Calculated properties

At the BEEF-vdW level, a neutral platinum antisite on the rhodium site (Pt_Rh) in RhPt2B (space group Pmmn, orthorhombic) (32-atom cell, from the pure elements) (remark: doubtful: it includes the strain energy of another functional's geometry) shows a formation energy of 0.14 eV. According to rVV10, a neutral Rh vacancy in Zr3MoRh2 (space group P4/mmm) (24-atom cell, from the pure elements) (remark: doubtful: it includes the strain energy of another functional's geometry) has a formation energy of 2.52 eV. At the r2SCAN+rVV10 level, a neutral aluminum antisite on the nickel site (Al_Ni) (site 1 of 2) in Ni2CuAl3 (space group P2_1/m, monoclinic) (24-atom cell) shows a density of states within about 0.4 eV of the Fermi level of 0.237 states/eV per atom. At the DFT (PBEsol) level, Pt6Al8Si (space group R-3, rhombohedral) shows a density of states within about 0.4 eV of the Fermi level of 0.184 states/eV per atom, a shear modulus (Hill average) of 83.37 GPa, a Young's modulus (Hill average) of 214.9 GPa, an elastic constant C11 of 270.1 GPa, an elastic constant C12 of 123.8 GPa and an elastic constant C13 of 108.8 GPa.